First-principles data

## stannite CFTS, (101) surface, top layer half a plane of Sn, then S, from the bulk band edges
r²SCAN results
IP: 5.3 eV

## ilmenite magnesium metastannate, (011̄2) surface, top layer 2 O, then MgSn, from the bulk band edges
r²SCAN results
IP: 7.0 eV

## C₂H₁₆N₄O₁₈P₂U₂ (P1̄, triclinic), (011̄) surface, top layer O, then OHN, from the bulk band edges
HSE results
IP: 8.8 eV

## La₂NCl₃ (Ibam, orthorhombic), (110) surface, top layer half a plane of Cl, then Cl, from the bulk band edges
r²SCAN results
IP: 6.2 eV

## CsCdAuS₂ (Cmme, orthorhombic), (111) surface, top layer half a plane of Cs, then half a plane of Au, half a plane of Cs and Cd, from the bulk band edges
r2SCAN+rVV10 results
IP: 4.4 eV

## Ba₃Sc(CO₃)F₇ (Cmcm, orthorhombic), (110) surface, top layer Ba, then 3 F, from the bulk band edges
r²SCAN results
IP: 5.7 eV

## CuAlGeSe₄ (I4̄, tetragonal), (001) surface, top layer half a plane of Al, then 2 Se, from the bulk band edges
HSE results
IP: 6.2 eV

## CsFe₃(SeO₃)₂F₆ (P3̄m1, trigonal), (0001) surface, top layer half a plane of Cs, then 3 O, from the bulk band edges
HSE results
IP: 6.6 eV